compound	space group	theory	calculated band gap [eV]
HfZrO4	Pc	PBEsol	3.93